When the initial uptake of MoCl5 after the inhibitor 3-hexyne (100 Pa; a layer with a one-molecule gap in each cell wherever it stays) on Pt(111) (clean) vs. a-SiO2 (4.1 OH nm⁻²) (under 10 Pa of precursor) is calculated with transition-state theory on r2SCAN+rVV10 (no better than guessing on published processes) (remark: this method missed its lab check on sticking probabilities; first steps on ideal surfaces, not a film's selectivity; one patch of a glass that a learned potential made; the limits are for a further step that takes 1 s or no time; the slab has a lower form; this approach missed its lab check on selectivity; uptake on Pt(111) is rough; uptake on SiO2 may be too low), the minimum log10 ratio of the uptake rate on Pt(111) to that on SiO2 at 400 °C is -2.9, the minimum log10 ratio of the uptake rate on Pt(111) to that on SiO2 at 550 °C is -4.8, the upper limit of the common logarithm of the uptake rate on Pt(111) divided by that on SiO2, 400 °C is 1.8 and the upper limit of the common logarithm of the uptake rate on Pt(111) divided by that on SiO2, 550 °C is 2.2.